Computed values

Task: estimate the harmonic transition-state theory on optB88-vdW//rev-vdW-DF2 result for the reaction Rh(EtCp)(cod)* → Rh(cyclo[C(CHCH3)CHCHCHCH])(cod)* + H* on Rh(211) precovered with 7.9 O per nm² (1.78 nm² cell, cod: 1,5-cyclooctadiene) (remark: the same calculation in rev-vdW-DF2 missed its lab check on clean surfaces' barriers; the barrier may be too high, as the path starts above the reactants' lowest state; the surface itself rearranges; the layer rearranges into a higher form than its reference, and a lower one may exist; any barrier to entering the layer is left out; may be too fast, as any rise to the separated fragments isn't counted).
Answer: log₁₀ of the reaction probability per gas-surface collision at 300 °C, without blocking by the layer -2.4

Task: estimate the harmonic transition-state theory on optB88-vdW//rev-vdW-DF2 result for the dissociation of adsorbed (CH3)2NNH2 to adsorbed N(CH3)2 and NH2 on the Mo(110) surface with (CH3)3CN preadsorbed at a coverage of 2.9 nm⁻² (in-plane cell area 1.75 nm²) (remark: the same calculation in rev-vdW-DF2 missed its lab check on clean surfaces' barriers; any barrier to entering the layer is left out; may be too fast, as any rise to the separated fragments isn't counted).
Answer: log₁₀ of the reaction probability per gas-surface collision at 300 °C, without blocking by the layer -2.7

Task: estimate the harmonic transition-state theory on RPBE//rev-vdW-DF2 result for CH3CH2I* dissociating to C2H5* + I* on Ru(0001) at 1.9 chd/nm² (1.59 nm² cell, chd: 1,3-cyclohexadiene) (remark: any barrier to entering the layer is left out; further bonds break past the saddle).
Answer: log₁₀ of the reaction probability per gas-surface collision at 300 °C, without blocking by the layer -4.5

Q: What does harmonic transition-state theory on RPBE//rev-vdW-DF2 give for the reaction Ir(C2H4)2(Cp)* → Ir(C2H4)2* + (Cp)* on Ir(211) precovered with 5.5 H per nm² (1.82 nm² cell) (remark: the barrier may be far too high, as the path may not begin at the reactant's lowest pose; may be too fast, as any rise to the separated fragments isn't counted)?
A: The log₁₀ of the reaction probability per gas-surface collision at 300 °C, without blocking by the layer is -17.9.